process HOCl + SiH2(OH)(GeH3) → HCl + SiH2(OH)(OGeH3) in the aqueous phase, in pure water, 1 M undissociated molecules, continuum solvation only; ωB97M-V/SMD//B3LYP-D4 (remark: checked against only a few measurements); ΔG of reaction (25 °C): -376.7 kJ/mol; electronic reaction energy ΔE: -382.3 kJ/mol